Simulation summary

| Formula | System | Theory | Remark | s-orbital spin population in the atom's PAW sphere [electrons] | p contribution to the atom's net spin in its projector augmented-wave (PAW) sphere [electrons] | d-orbital spin population in the atom's PAW sphere [electrons] |
|---|---|---|---|---|---|---|
| low-density amorphous InGaZnO₄ (4.75 g/cm³) | Ga atom (neighbours O at 1.84, 1.84, 1.84 and 1.88 Å; nearest metal In at 2.94 Å; 4.23 Å from the defect) at an O vacancy holding one H (charge 0; as H on metal; the missing O was bonded to 2 In and 1 Ga; nearest metals Ga at 1.8 Å, In at 2.2 Å, In at 2.4 Å, Ga at 3.3 Å and Zn at 3.3 Å) | r2SCAN | a learned potential made the glass; it may ionize in a larger cell; this form is never the stable one in HSE06 | 0.012 | 0.009 | 0.001 |